Simulation summary

crystal, case, functional, remark, result
aqueous oxidation of the Ge-H bond of GeH(GeH3)2-H (a cluster model of germanium) by H2O2 with HCl, "3 additional explicit water molecules, 1 M preassociated etchant, single-step oxidation", PBE0-D3(BJ)/SMD//B3LYP-D4, "this method missed its lab check; B3LYP-D4 and ωB97M-V disagree, so the saddle may be misplaced; ωB97M-V's barriers for Ge and SiGe are far above those from measured etch rates", "Gibbs free energy barrier at 25 °C (largest rise from the reactants or any preceding minimum) 104.0 kJ mol⁻¹; log₁₀(k_TST/s⁻¹) per bond (25 °C, [preassociated etchant] = 1 M) -5.4"
the aqueous cleavage of the Si-H bond of Si(SiH3)3-H (a cluster model of silicon) by HF, "3 further explicit waters, etchant at 1 mol/L, direct path with no adduct", DLPNO-CCSD(T)/CBS//B3LYP-D4 plus ωB97M-V/SMD solvation, this method missed its lab check, Gibbs free energy barrier at 25 °C (largest rise from the reactants or any preceding minimum) 124.8 kJ mol⁻¹; decadic logarithm of the Eyring–Polanyi rate per bond in s⁻¹ at 25 °C with etchant at 1 mol dm⁻³ -9.1
the aqueous cleavage of the Si-O bond of Si(OSiH3)2(OH)-OSiH3 (a cluster model of SiO2) by water (helped by H2PO4⁻), "3 further explicit waters, etchant at 1 mol/L, associative path", LC-ωPBE-D3(BJ)/SMD//B3LYP-D4, this method missed its lab check, Gibbs free energy barrier at 25 °C (largest rise from the reactants or any preceding minimum) 61.8 kJ mol⁻¹; decadic logarithm of the Eyring–Polanyi rate per bond in s⁻¹ at 25 °C with etchant at 1 mol dm⁻³ 2.0
"aqueous-phase rupture of the Si–O linkage in SiF3-OSiH3, a cluster mimicking SiO2, by OH⁻ in the presence of N(CH3)4⁺", "3 additional explicit water molecules, 1 M preassociated etchant, alternative associative pathway, not the lowest path found", r2SCAN-D4/SMD//B3LYP-D4, "this method missed its lab check; rough, as a constrained structure stands in for a saddle", Gibbs free energy barrier at 25 °C (largest rise from the reactants or any preceding minimum) 62.8 kJ mol⁻¹
aqueous Si–N bond cleavage in Si(NH2)3-NH2 (Si3N4 cluster model) by H2O with the assistance of H3PO4, "associative alternative to the lowest reaction path identified, at 1 M etchant with 3 more explicit waters", ωB97M-V/C-PCM//B3LYP-D4, this method missed its lab check; ωB97M-V's Si-N barriers are far below those from measured etch rates, Gibbs free energy barrier at 25 °C (largest rise from the reactants or any preceding minimum) 52.3 kJ mol⁻¹
acid-promoted hydrolysis of the Si–C linkage in Si(OH)3–CH2SiH3 (model compound for SiC or SiCO) with aqueous H3O⁺, "explicit solvation by 4 extra waters, 1 molar etchant, direct channel, not via an adduct", PBE0-D3(BJ)/SMD//B3LYP-D4, "this method missed its lab check; probably too high, as the hydronium must stay beside the bond", Gibbs free energy barrier at 25 °C (largest rise from the reactants or any preceding minimum) 151.2 kJ mol⁻¹; decadic logarithm of the Eyring–Polanyi rate per bond in s⁻¹ at 25 °C with etchant at 1 mol dm⁻³ -13.7
hydrolytic Si–N scission by the acid H3O⁺(aq) in a Si(NHSiH3)2(NH2)-NHSiH3 cluster representing silicon nitride, "3 additional explicit water molecules, 1 M etchant, associative mechanism", LC-ωPBE-D3(BJ)/SMD//B3LYP-D4, this method missed its lab check; ωB97M-V's Si-N barriers are far below those from measured etch rates, Gibbs free energy barrier at 25 °C (largest rise from the reactants or any preceding minimum) 30.6 kJ mol⁻¹; decadic logarithm of the Eyring–Polanyi rate per bond in s⁻¹ at 25 °C with etchant at 1 mol dm⁻³ 7.4
OH⁻-induced splitting of the Si–O bond in the borosilicate glass model SiF3-OB(OH)2 under aqueous conditions, "3 additional explicit water molecules, 1 M etchant, associative mechanism", LC-ωPBE-D3(BJ)/SMD//B3LYP-D4, this method missed its lab check, Gibbs free energy barrier at 25 °C (largest rise from the reactants or any preceding minimum) 57.0 kJ mol⁻¹; decadic logarithm of the Eyring–Polanyi rate per bond in s⁻¹ at 25 °C with etchant at 1 mol dm⁻³ 2.8